Calculated properties

* KInF4 [Cmc21]: r²SCAN shear modulus 17 GPa, Young's modulus 42 GPa
* Sc$_{3}$Ni$_{6}$SiB$_{2}$ [#166]: r²SCAN shear modulus 89 GPa, Young's modulus 228 GPa
* TaW$_{4}$Ge$_{4}$ [#87]: r²SCAN shear modulus 103 GPa, Young's modulus 258 GPa
* Cs$_{2}$PbHgCl$_{6}$ [#11]: r2SCAN+rVV10 shear modulus 9 GPa, Young's modulus 23 GPa
* ReMn [#221]: r²SCAN shear modulus 87 GPa, Young's modulus 231 GPa
* BeB$_{2}$O$_{4}$ [#122]: r²SCAN shear modulus 203 GPa, Young's modulus 494 GPa
* CaCoGaSi [#63]: r²SCAN shear modulus 61 GPa, Young's modulus 149 GPa
* FePa$_{2}$O$_{6}$ [#136]: r2SCAN+U shear modulus 43 GPa, Young's modulus 117 GPa
* A15 Mo$_{3}$Ir: GGA-PBE shear modulus 110 GPa, Young's modulus 292 GPa
* RbCd$_{4}$Sb$_{3}$ [#63]: r2SCAN+rVV10 shear modulus 14 GPa, Young's modulus 37 GPa
* TaCoB$_{2}$ [#62]: r²SCAN shear modulus 194 GPa, Young's modulus 482 GPa
* Sr$_{2}$PdO$_{3}$ [#71]: r2SCAN+rVV10 shear modulus 66 GPa, Young's modulus 165 GPa
* Cu3Tc4O12 [Im-3], no spin: r²SCAN shear modulus 109 GPa, Young's modulus 285 GPa
* ScPt2Si2 [P4/nmm]: r²SCAN shear modulus 51.2 GPa, Young's modulus 140 GPa
* Ca$_{2}$Rh$_{2}$In [#127]: r²SCAN shear modulus 35 GPa, Young's modulus 92 GPa
* Cu2SiO4 [I-42m]: r²SCAN shear modulus 51 GPa, Young's modulus 133 GPa
* NbPS [#71]: GGA-PBE shear modulus 75.8 GPa, Young's modulus 192 GPa
* LiIrCdH6 [F-43m]: r²SCAN shear modulus 30.6 GPa, Young's modulus 79 GPa
* CaBe$_{2}$Si$_{2}$ [#139]: r²SCAN shear modulus 33 GPa, Young's modulus 88 GPa
* orthorhombic indium monosulfide [#58]: r2SCAN+rVV10 shear modulus 22 GPa, Young's modulus 54 GPa
* alpha-aluminum trifluoride: r²SCAN shear modulus 69.1 GPa, Young's modulus 137 GPa
* Cu$_{3}$AsSe$_{4}$ [#121]: r2SCAN+rVV10 shear modulus 26 GPa, Young's modulus 70 GPa [measured: shear modulus = 25.2 GPa (298 K, ultrasound), Young's modulus = 70 GPa (298 K)]
* Ti$_{3}$B$_{4}$ [#71]: r²SCAN shear modulus 226.5 GPa, Young's modulus 513 GPa
* CsZn4BiAs2 [P4/mmm, no. 123]: r2SCAN+rVV10 shear modulus 19 GPa, Young's modulus 48 GPa